Computed values

GGA-PBEsol gives a CdHgMg2Se4(11-20) slab [P3m1] (10.7-Å-thick slab) a surface formation energy of 0.34 J/m2. HSE predicts that a BaGe2NiSn(100) slab [I4mm] (6.9-Å-thick slab) (remark: doubtful: it includes the strain energy of another functional's geometry) has a surface formation energy of 0.70 J/m2. EAM (force field) gives a CoCuNi2(110) slab [P4/mmm] (7.0-Å-thick slab) a surface formation energy of 1.82 J/m2. HSE predicts that a rutile-type ruthenium dioxide(110) slab (6.3-Å-thick slab) (remark: doubtful: it includes the strain energy of another functional's geometry) has a surface formation energy of 1.55 J/m2. GGA-PBEsol gives a Rh2Ti(010) slab [Cmmm] (11.8-Å-thick slab) a surface formation energy of 2.68 J/m2. HSE12s gives the (100) surface of KAu3Sn3 [Pmmn] (9.3 Å film) (remark: doubtful: it includes the strain energy of another functional's geometry) a surface formation energy of 0.46 J/m2. HSE gives an orthorhombic FeLuO3(001) slab [Pnma] (10.1-Å-thick slab) a surface formation energy of 1.32 J/m2. PET-OMat-S (machine-learned potential) predicts that a CoIrTi4(101) slab [P4/mmm] (11.5-Å-thick slab) has a surface formation energy of 2.08 J/m2. GGA-PBEsol predicts that an Al2NbNi(110) slab [P4/mmm] (10.1-Å-thick slab) has a surface formation energy of 1.97 J/m2. MACE-MPA-0 (machine-learned potential) predicts that the (11-20) surface of Mn2AuC [R-3m] (7.2 Å film) has a surface formation energy of 1.92 J/m2. r²SCAN+rVV10 gives a CoTi2Zn(110) slab [P4/mmm] (6.3-Å-thick slab) a surface formation energy of 1.98 J/m2. GGA-PBEsol predicts that a β-uranium sesquinitride(10-11) slab (8.3-Å-thick slab) has a surface formation energy of 1.85 J/m2.